Computed values

crystal  space group  functional  result
TlAlO2(OH)2  #7  r2SCAN+rVV10  formation energy -1.65 eV/atom
Mo6Ru3PtN2  #155  r²SCAN  formation energy -0.22 eV/atom
ScHf(20-21) surface  #187  r²SCAN  surface energy per unit area 1.67 J m⁻²
Li12Cu5MgAl15Se7S25  P1  r²SCAN  density 2.78 g/cm³; formation energy with respect to competing phases 30 meV atom⁻¹; cohesion energy 4.11 eV/atom